Computed values

| formula | space group | case | functional | result |
|---|---|---|---|---|
| hexagonal HfZrCN | P-6m2, #187 | 2/2 superlattice | r2SCAN meta-GGA | density of states within about 0.4 eV of the Fermi energy 0.275 states/eV per atom |
| tetragonal molybdenum tungsten boride (MoWB) | P4/nbm, #125 | 2/2 superlattice | r2SCAN+SOC | atomic volume 12.2 Å³ per atom |
| tetragonal Ti-Co-Al compound Ti₂CoAl₂ | I4mm, #107 | - | EAM (force field) | Voigt–Reuss–Hill shear modulus 33.44 GPa; Hill Young's modulus E_H 89.24 GPa; elastic stiffness coefficient c11 161.9 GPa; elastic stiffness coefficient c12 52.31 GPa; elastic stiffness coefficient c13 75.63 GPa; elastic stiffness coefficient c33 95.20 GPa |
| monoclinic InSeS | C2/m, #12 | - | PET-MAD-S 1.6 (machine-learned potential) | formation enthalpy -0.61 eV per atom |